Calculated properties

r²SCAN gives a Ga atom (bonded to 5 O at 1.82 to 2.02 Å) in InGaZnO4 quenched into the amorphous state at 270 K ps⁻¹ (quenched sample no. 7, free of defects) (remark: such values missed their lab check; a learned potential made the glass) a quadrupole coupling C_Q of ⁷¹Ga of -11.0 MHz and a field-gradient asymmetry η of 0.28.